Computed values

bare W(110) slab, O atom (bonded to C, and to 2 W of the surface) of intact adsorbed CO2, coverage 0.88 per nm²
functional: RPBE ΔSCF on r2SCAN+rVV10 geometries
remark: not checked against measurements; at best metastable, as a reacted form is lower
O 1s binding energy plus the adsorbate-free surface's work function minus the 1s binding energy of O bonded to C in gaseous CO$_{2}$: -5.23 eV